First-principles data

HfSn₃O₈ in P422, No. 89 | HSE06 | theoretical band gap: 3.20 eV
AuSb3O6 in P2/m, at 5 GPa | r²SCANh | theoretical band gap: 1.21 eV
NaScS₂ in P6₃/mmc, No. 194 | TM | theoretical band gap: 1.73 eV
SrB₂S₄ in R3̄, No. 148 | WC | theoretical band gap: 2.92 eV
BaSr₂Ti₃O₉ in P4/mmm, No. 123, +0.5% (100) biaxial strain | HSE06 | theoretical band gap: 3.15 eV
SiSSe in Pmm2, No. 25 | rev-vdW-DF2 (remark: doubtful: it relaxed to a cell whose proportions differ from the given one's by over 8%) | theoretical band gap: 0.54 eV
LaAlSe2 in Cm, at 3 GPa | r2SCAN (remark: doubtful) | theoretical band gap: 0.53 eV
Sr₂SO in Pmma, No. 51 | HSE06 | theoretical band gap: 2.35 eV